First-principles data

gas-phase reaction PH2(OEt) → PH2 + OEt by PBE0-D3(BJ) -> r(P-O), leaving ligand, reactant geometry 1.634 Å, total bond order to the leaving ligand (Wiberg-Mayer analysis) 0.87, relaxed force constant of the breaking bond 440 N/m, Bader charge of the leaving ligand in the reactant -0.75 e, vertical bond dissociation energy, electronic energy only 344 kJ/mol
the gas-phase reaction PH2(OSiMe3) → PH2 + OSiMe3 by PBE0-D3(BJ) -> r(P-O), leaving ligand, reactant geometry 1.630 Å, total bond order to the leaving ligand (Wiberg-Mayer analysis) 0.85, relaxed force constant of the breaking bond 443 N/m, Bader charge of the leaving ligand in the reactant -0.76 e, vertical bond dissociation energy, electronic energy only 387 kJ/mol